Calculated properties

## ordered CaI<sub>0.75</sub>Cl<sub>1.25</sub> [#146]
r2SCAN meta-GGA results
magnetic moment per atom: 0.00 μB/atom